Simulation summary

FeRhCu₂ (P4/mmm, No. 123) | WC | density of electronic states g(E) within roughly 0.2 eV on either side of the Fermi level 0.800 states/eV per atom | average Fermi velocity 2.983 10⁵ m/s | spin polarization around the Fermi energy -43.70 % | highest spin moment of any atom 3.000 Bohr magnetons
AlB2-type WB₂ | BLYP | density of electronic states g(E) within roughly 0.2 eV on either side of the Fermi level 0.546 states/eV per atom | average Fermi velocity 6.273 10⁵ m/s
NiZnAs (F4̄3m, No. 216) | hybrid DFT (HSE06) | density of electronic states g(E) within roughly 0.2 eV on either side of the Fermi level 0.324 states/eV per atom | average Fermi velocity 9.190 10⁵ m/s
Hf₂B₃C (Imm2, No. 44), under uniaxial strain of -2% in the [010] direction | DFT (PBEsol) | density of electronic states g(E) within roughly 0.2 eV on either side of the Fermi level 0.280 states/eV per atom | strain energy 3.512 meV/atom | uniaxial stress (+ tensile, − compressive) -6.032 GPa
ZrPdAuIn (F4̄3m, No. 216), biaxially strained by -2% in the (111) plane | DFT (r2SCAN) | density of electronic states g(E) within roughly 0.2 eV on either side of the Fermi level 0.416 states/eV per atom | average Fermi velocity 6.131 10⁵ m/s | strain energy 12.12 meV/atom | average in-plane normal stress (+ tensile, − compressive) -5.176 GPa
Nd₂FeCrO₆ (P4/mmm, No. 123) | DFT (PBEsol) | density of electronic states g(E) within roughly 0.2 eV on either side of the Fermi level 1.718 states/eV per atom | spin polarization around the Fermi energy 78.40 % | highest spin moment of any atom 3.042 Bohr magnetons
Ba₂CoAuN (P4/mmm, No. 123), biaxially strained by +0.5% in the (001) plane | DFT (r2SCAN) | density of electronic states g(E) within roughly 0.2 eV on either side of the Fermi level 0.452 states/eV per atom | strain energy 0.375 meV/atom | average in-plane normal stress (+ tensile, − compressive) 0.679 GPa
HfMoS₂Te₂ (P3m1, No. 156) | HSE06+D3(BJ) | density of electronic states g(E) within roughly 0.2 eV on either side of the Fermi level 0.159 states/eV per atom